{"compound": "wurtzite aluminum nitride", "space_group": "P6₃mc, no. 186", "system": "Ti_Al–Zr_Al complex, charge 0, spin 1, about Cs symmetry, nucleus: Al with 4 N at 1.83 to 1.90 Å, 3.23 Å from the atom with the most spin, mean of 2 alike", "method": "DD-PBE0 on HSE06 geometries", "remark": "the ground state is unsure; the isotropic part lacks core polarization", "isotropic ²⁷Al hyperfine coupling a [MHz]": 15.1, "axial ²⁷Al hyperfine coupling b (A∥ = a + 2b) [MHz]": 1.12}
{"compound": "alpha-alumina", "system": "Ca_Al–Y_Al complex, charge 0, spin 1/2, about C1 symmetry, nucleus: Al with 6 O at 1.81 to 1.98 Å, 1.96 Å from the atom with the most spin", "method": "HSE06", "remark": "the isotropic part lacks core polarization", "isotropic ²⁷Al hyperfine coupling a [MHz]": -16.8, "axial ²⁷Al hyperfine coupling b (A∥ = a + 2b) [MHz]": -0.52}